Calculations on MgMn4Ir2Pt5 (P4/mmm) with DFT (r2SCAN) yield a magnetic moment of 0.00 Bohr magnetons per atom.
With r²SCAN+D4, we obtain for As2 Ge2 Te5 (P-3m1) a magnetic moment of 0.00 Bohr magnetons per atom.
Calculations on Al1 Mo4 N5 (R3m) with DFT (r2SCAN) yield a magnetic moment of 0.00 Bohr magnetons per atom.
Calculations on Hf6 Mn11 Nb2 (R-3m) with DFT (r2SCAN) yield a magnetic moment of 0.11 Bohr magnetons per atom.